Q: What does transition-state theory on r²SCAN+rVV10 give for the reaction F* + aniline → NHPh* + HF on amorphous SiO2 with 4.1 F per nm² (1.45 nm² cell, gas at 10 Pa) (remark: not checked against measurements; one patch of a glass that a learned potential made; the slab has a lower form)?
A: The Arrhenius activation energy of desorption of the gaseous product (250 °C) is 0.29 eV, the log10 of the prefactor of desorption of the gaseous product in s⁻¹ (250 °C) is 15.1 and the log10 of the rate constant of desorption of the gaseous product in s⁻¹ (250 °C) is 12.3.